Within LDA, the TiTa(100) surface [P4/nmm] (4.9 Å film) is found to have an electronic DOS in a window of about ±0.2 eV centered on the Fermi energy of 1.370 states/eV per atom.